First-principles data

ordered CoPTe0.625Se0.375 (P1), -1% biaxial strain in the (001) plane by PET-OMAD-S (machine-learned potential) → energy relative to the unstrained cell 3.272 meV/atom, mean in-plane stress, positive in tension -3.400 GPa
AuFe4Mo (F-43m), -1% biaxial strain in the (001) plane by EAM (force field) → energy relative to the unstrained cell 2.435 meV/atom, mean in-plane stress, positive in tension -2.987 GPa
ZnCu2O4 (I41/a), -1.2% biaxial strain in the (001) plane by DFT-r2SCAN → energy relative to the unstrained cell 2.665 meV/atom, mean in-plane stress, positive in tension -3.626 GPa
ordered ScGa2Al0.5In0.5O6 (C2), -1% uniaxial strain along [100] by PET-OMat-S (machine-learned potential) → energy relative to the unstrained cell 0.584 meV/atom, uniaxial stress, positive in tension -1.598 GPa
ordered ZnSiP0.5SbAs0.5 (C2), +4.5% biaxial strain in the (001) plane, other dimensions held by DFT-r2SCAN → energy relative to the unstrained cell 43.51 meV/atom, mean in-plane stress, positive in tension 5.938 GPa
Ge6S3Se2Te (Cm), -2.4% biaxial strain in the (001) plane by DFT-PBEsol → energy relative to the unstrained cell 9.522 meV/atom, mean in-plane stress, positive in tension -2.706 GPa
UNa4O5 (I4/m), +1.5% uniaxial strain along [001] by DFT-PBEsol → energy relative to the unstrained cell 1.223 meV/atom, uniaxial stress, positive in tension 1.966 GPa
TlSe-type thallium indium ditelluride, -3% biaxial strain in the (100) plane, other dimensions held by DFT-r2SCAN → energy relative to the unstrained cell 12.88 meV/atom, mean in-plane stress, positive in tension -2.167 GPa
BaCo6As2 (P4/mmm), +2.4% biaxial strain in the (001) plane by DFT-PBEsol (remark: doubtful) → energy relative to the unstrained cell 3.257 meV/atom
pyrite-type platinum pernitride, -0.8% biaxial strain in the (001) plane by r²SCAN+D3(BJ)+SOC → energy relative to the unstrained cell 3.293 meV/atom, mean in-plane stress, positive in tension -7.274 GPa
Zr2AuAg3K4S8 (C2), -0.8% uniaxial strain along [001] by DFT-PBEsol → energy relative to the unstrained cell 0.166 meV/atom, uniaxial stress, positive in tension -0.265 GPa
Pd3V (Pm-3m), +1% biaxial strain in the (001) plane by MACE-MPA-0 (machine-learned potential) → energy relative to the unstrained cell 2.277 meV/atom, mean in-plane stress, positive in tension 2.370 GPa
zinc orthotitanate (P4322), +1.5% biaxial strain in the (001) plane, other dimensions held by rigid-ion Morse (force field) → energy relative to the unstrained cell 5.239 meV/atom, mean in-plane stress, positive in tension 5.038 GPa
IrFeCaGe2 (I-4m2), -0.75% biaxial strain in the (100) plane by MACE-MPA-0 (machine-learned potential) → energy relative to the unstrained cell 1.154 meV/atom, mean in-plane stress, positive in tension -1.419 GPa
IrCr5 (P4/mmm), +3% biaxial strain in the (001) plane, other dimensions held by MACE-MPA-0 (machine-learned potential) → energy relative to the unstrained cell 29.98 meV/atom, mean in-plane stress, positive in tension 12.18 GPa
Zr5Si4 (R-3m), +2.25% biaxial strain in the (0001) plane by DFT-r2SCAN (remark: doubtful) → energy relative to the unstrained cell 6.331 meV/atom
tantalum arsenide (I41md), +1% uniaxial strain along [100] by DFT-PBEsol → energy relative to the unstrained cell 0.950 meV/atom, uniaxial stress, positive in tension 1.744 GPa
CdBa2N2 (I4/mmm), -0.5% uniaxial strain along [110] by DFT-PBEsol → energy relative to the unstrained cell 0.174 meV/atom, uniaxial stress, positive in tension -0.413 GPa
PtCsF6 (R-3m), -3% uniaxial strain along [1-100], other dimensions held by DFT-r2SCAN → energy relative to the unstrained cell 3.119 meV/atom, uniaxial stress, positive in tension -1.390 GPa
Ti4SnSiC2 (P-6m2), +0.5% uniaxial strain along [11-20] by MACE-MPA-0 (machine-learned potential) → energy relative to the unstrained cell 0.255 meV/atom, uniaxial stress, positive in tension 1.161 GPa
IrCoW2 (Pmma), -1.5% biaxial strain in the (010) plane by PET-MAD-S 1.6 (machine-learned potential) → energy relative to the unstrained cell 12.32 meV/atom, mean in-plane stress, positive in tension -9.616 GPa
rock-salt SnSe (Fm-3m), +0.75% biaxial strain in the (111) plane by AM05 → energy relative to the unstrained cell 0.805 meV/atom, mean in-plane stress, positive in tension 0.598 GPa
MoCo3Si4 (R3), -1% biaxial strain in the (0001) plane by PET-OMat-S (machine-learned potential) → energy relative to the unstrained cell 2.279 meV/atom, mean in-plane stress, positive in tension -3.052 GPa
ordered SnS0.4Se0.2Te0.4 (R-3m), -0.8% biaxial strain in the (0001) plane by optPBE-vdW → energy relative to the unstrained cell 0.865 meV/atom, mean in-plane stress, positive in tension -0.579 GPa
Ti3WO8 (Immm), +1.2% biaxial strain in the (001) plane by MACE-MPA-0 (machine-learned potential) → energy relative to the unstrained cell 4.281 meV/atom, mean in-plane stress, positive in tension 4.986 GPa
Ni3Co3FeMn (Cccm), -2% biaxial strain in the (001) plane by MEAM (force field) → energy relative to the unstrained cell 7.352 meV/atom, mean in-plane stress, positive in tension -5.376 GPa
TlSe-type In0.5Ga0.5Se, +3.6% biaxial strain in the (001) plane, other dimensions held by DFT-PBEsol → energy relative to the unstrained cell 12.27 meV/atom, mean in-plane stress, positive in tension 2.015 GPa
barium titanium selenide (P63/mmc), +1% uniaxial strain along [0001] by PET-OMAD-S (machine-learned potential) → energy relative to the unstrained cell 0.658 meV/atom, uniaxial stress, positive in tension 0.847 GPa
Ga2In4Se5S (P3m1), +2.4% uniaxial strain along [1-100] by rev-vdW-DF2 → energy relative to the unstrained cell 2.860 meV/atom, uniaxial stress, positive in tension 1.398 GPa
Ba3Ni2O6 (I4/mmm), -1.6% biaxial strain in the (100) plane by DFT-PBEsol (remark: doubtful) → energy relative to the unstrained cell 3.583 meV/atom, mean in-plane stress, positive in tension -2.121 GPa
Au3Co2Ti3 (P-62m), +3.38% shear strain between [11-20] and [0001] by MACE-MPA-0 (machine-learned potential) → energy relative to the unstrained cell 2.628 meV/atom, shear stress 1.637 GPa
ordered Ga2.5Al0.5NAs2 (Cm), +3% uniaxial strain along [001] by PET-OMAD-S (machine-learned potential) → energy relative to the unstrained cell 5.498 meV/atom, uniaxial stress, positive in tension 3.329 GPa